Simulation summary

With PET-OMAD-S (machine-learned potential), we obtain for Zr4AuHgC2 (space group P-6m2, no. 187) a modulus of rigidity (Hill average) of 54.96 GPa, a polycrystalline Young's modulus (Hill) of 143.9 GPa, a second-order elastic constant C11 of 209.6 GPa, a second-order elastic constant C12 of 78.12 GPa, a second-order elastic constant C13 of 84.37 GPa and a second-order elastic constant C33 of 215.7 GPa.

Calculations on Pb2MgSnSe2S2 (space group Pm, no. 6) (on the lattice of Pb2CdSnSe2S2) with N12-SX yield a calculated Eg of 0.21 eV.

Calculations on PdNiCu3 (space group C2/c) with HSE12 yield a density of states within about 0.2 eV of the Fermi energy of 0.283 states/eV per atom.

Calculations on Pb3SnSe4 (space group C2/m, no. 12) (at 3 GPa) with MACE-MPA-0 (machine-learned potential) yield an atomic volume of 27.9 A^3/atom.